| formula | symmetry | functional | remark | formation energy per atom [eV atom⁻¹] | experiment |
|---|---|---|---|---|---|
| Zr4ZnC2Bi | P-6m2, #187 | MS0 | doubtful: it includes the strain energy of another functional's geometry | -0.64 | - |
| GaCu3 | Fm-3m, #225 | AM05 | - | -0.11 | - |
| silver oxide (Ag2O) | P42/mnm, #136 | PBEsol | - | 0.02 | Ag2O (Pn-3m): formation enthalpy = -30.5 kJ/mol (298 K) |
| Al2InAs2Sb | Cm, #8 | AM05 | - | -0.26 | - |
| Ga2RuZr6 | P-62m, #189 | OFR2 | - | -0.45 | - |
| Y3VCo8 | R3m | PBEsol | doubtful | -0.11 | - |
| SnClI | Pnma, #62 | LDA | doubtful: it includes the strain energy of another functional's geometry | -1.02 | - |
| Cu4MgP2 | P42/mnm, #136 | MACE-MPA-0 (machine-learned potential) | - | -0.21 | - |
| ZnMg3O4 | Cmmm, #65 | LDA | doubtful: it includes the strain energy of another functional's geometry | -2.75 | - |
| Au3Ag2MgBa | C2, #5 | HSE06 | - | -0.41 | - |
| AgMgBa6 | I4/mmm, #139 | PET-OMat-S (machine-learned potential) | - | -0.06 | - |
| PdTiSc | P-62m, #189 | PET-OMat-S (machine-learned potential) | - | -0.48 | - |
| In9PdNi5 | P31m, #157 | PET-OMat-S (machine-learned potential) | - | -0.21 | - |
| Cr2MgCl6 | C2/m, #12 | r2SCAN+rVV10 | - | -1.68 | - |
| ZrPtSi | Pnma | AM05 | doubtful: it includes the strain energy of another functional's geometry | -1.25 | - |
| PdCo6Fe | Pmm2, #25 | r²SCAN | doubtful: it includes the strain energy of another functional's geometry | 0.05 | - |
| Cu2Ni2CoRh | Cm, #8 | r²SCAN | doubtful | 0.07 | - |
| SnMo2S3Se3 | P3m1, #156 | rev-vdW-DF2 | - | -0.46 | - |
| HgKBr3 | Pm-3m, #221 | HSE06 | - | -1.06 | HgKBr3 (phase not stated): formation enthalpy = -550.2 kJ/mol |
| In3Au3Pd2 | P-62m, #189 | rev-vdW-DF2 | doubtful: it includes the strain energy of another functional's geometry | -0.31 | - |
| La6C2SnSb | Fm-3m, #225 | PBEsol | - | -0.54 | - |
| AgIn2F7 | R-3m | LAK | doubtful: it includes the strain energy of another functional's geometry | -2.66 | - |
| InNaSc2Se4 | P2/m, #10 | PET-MAD-S 1.6 (machine-learned potential) | - | -1.60 | - |
| Na2AgAuTe2 | Amm2 | r2SCAN+SOC | doubtful: it includes the strain energy of another functional's geometry | -0.60 | - |
| PtCu4Ag2 | Imm2, #44 | PET-OMAD-S (machine-learned potential) | - | 0.03 | - |
| RuFeO4 | Imm2, #44 | LDA | doubtful: it includes the strain energy of another functional's geometry | -1.61 | - |
| Zn3SiO | Imma, #74 | PBEsol | - | -0.22 | - |
| Ga5AlFe10 | Immm, #71 | WC | doubtful: it includes the strain energy of another functional's geometry | -0.13 | - |
| Zn2MgS3 | I-4m2, #119 | r²SCAN | doubtful: it includes the strain energy of another functional's geometry | -1.20 | - |
| Ga5N2P2As | Imm2, #44 | rSCAN | doubtful: it includes the strain energy of another functional's geometry | -0.36 | - |
| AlIn3P2Sb2 | Cm, #8 | PBEsol | - | -0.17 | - |
| Pb2Hg2SSe3 | R3m | PBEsol | - | -0.23 | - |